| Compound | Space group | Case | Functional | Result |
|---|---|---|---|---|
| monoclinic Cs2Al2P2S(1 1 0) slab | C2/m, No. 12 | 11.2-Å-thick slab | DFT-LDA | computed band gap 1.86 eV |
| orthorhombic Na2ZnCuF6 | Amm2, No. 38 | - | PBEsol+DMFT | max. long-lived d moment (PM state) 0.962 μB; maximum short-time (τ = 0) d-shell moment 0.981 μB |
| tetragonal Sc2Rh5B2Ge | P4/mbm, No. 127 | - | r2SCAN meta-GGA | DOS near EF (about ±0.4 eV) 0.247 states/eV per atom |
| monoclinic MgPb3S4 | C2/m, No. 12 | - | DFT (PBEsol) | unit-cell parameter a 6.957 Å; b lattice parameter 4.032 Å; c lattice constant 27.00 Å |
| monoclinic Ba2Sr8Mg(1 1 0) slab | C2/m, No. 12 | 18.2-Å-thick slab | DFT (PBEsol) | surface energy per unit area 0.45 J m⁻² |
| monoclinic RbBeI3 | C2/m, No. 12 | neutral Xe_i center, supercell size: 30 atoms | HLE16 | computed largest eigenvalue gap in the neighborhood of the Fermi level 4.706 eV; computed energy separation between the highest filled and lowest empty states 4.706 eV |
| tetragonal Mg2Zn3Te5(1 0 0) slab | I-4m2, No. 119 | 8.8-Å-thick slab | DFT-LDA | CBM depth below vacuum 3.63 eV |
| tetragonal Mn4Ni5PdCu2 | I4mm, No. 107 | - | MACE-MPA-0 (machine-learned potential) | enthalpy of formation -0.04 eV per atom |